harmonic transition-state theory on RPBE//rev-vdW-DF2 gives the transfer of one H atom from adsorbed CH3C(CH2)CH2 to the Mo(111) surface to leave adsorbed trimethylenemethane (TMM) (tmm: trimethylenemethane) a log₁₀ of the forward rate constant k_f (s⁻¹) at 200 °C of 8.9, a log₁₀ of the forward rate constant k_f (s⁻¹) at 300 °C of 9.5, a log₁₀ of the forward rate constant k_f (s⁻¹) at 400 °C of 9.9 and a log10 of the reverse rate constant in s⁻¹ at 300 °C, per site at unit coverages of 5.1.

harmonic transition-state theory on rev-vdW-DF2 gives the dissociation step *CF3C(O)O → *CF3 + *CO2 on the (111) facet of Rh (remark: this method missed its lab check on barriers) a log₁₀ of the forward rate constant k_f (s⁻¹) at 200 °C of -5.6, a log₁₀ of the forward rate constant k_f (s⁻¹) at 300 °C of -2.3, a log₁₀ of the forward rate constant k_f (s⁻¹) at 400 °C of 0.0 and a log10 of the reverse rate constant in s⁻¹ at 300 °C, per site at unit coverages of -4.4.

harmonic transition-state theory on optB88-vdW//rev-vdW-DF2 gives the reaction Ru(chd)(CO)3* → Ru(CO)3* + chd* on Ru(0001) precovered with 7.5 O per nm² (1.59 nm² cell, chd: 1,3-cyclohexadiene) (remark: the same calculation in rev-vdW-DF2 missed its lab check on clean surfaces' barriers; only an estimate, as no saddle converged; may be too fast, as any rise to the separated fragments isn't counted) a log₁₀ of the forward rate constant k_f (s⁻¹) at 200 °C of -7.2, a log₁₀ of the forward rate constant k_f (s⁻¹) at 300 °C of -3.1, a log₁₀ of the forward rate constant k_f (s⁻¹) at 400 °C of -0.1 and a log10 of the reactive sticking coefficient at 300 °C, neglecting site blocking by the layer of -3.0.

harmonic transition-state theory on RPBE//rev-vdW-DF2 predicts that the reaction Ir(C2H4)2(Cp)* + H* → Ir(C2H4)2* + CpH* on Ir(111) (remark: the path may rise further; only an estimate, as no saddle converged) has a log10 of the forward rate constant in s⁻¹ at 200 °C, per site at unit coverages of -2.3, a log10 of the forward rate constant in s⁻¹ at 300 °C, per site at unit coverages of 0.4, a log10 of the forward rate constant in s⁻¹ at 400 °C, per site at unit coverages of 2.3 and a log10 of the reverse rate constant in s⁻¹ at 300 °C, per site at unit coverages of -12.1.